{"compound": "ordered Sr0.25Ca0.75O2", "space_group": "P2", "method": "MS2", "remark": "doubtful: it includes the strain energy of another functional's geometry", "mixing energy relative to SrO2 and CaO2 in the C2/c structure [meV atom⁻¹]": 14.03}